DFT results

r2SCAN gives CCr6 (Pmmm, orthorhombic) a net spin moment of 0.00 Bohr magnetons per atom.
r2SCAN gives As2FeNa3 (Ibam, orthorhombic) a maximum local magnetic moment of 3.25 Bohr magnetons, a μ0M of 0.00 T and a FM stabilisation energy against the most favourable competing order of -337 meV per magnetic atom.
r2SCAN+rVV10 gives Ni2Sb2Se5 (P2/m, monoclinic) a ΔEf of -0.20 eV/atom.
r2SCAN gives CaIn2O2 (P-3m1) a net spin moment of 0.00 Bohr magnetons per atom.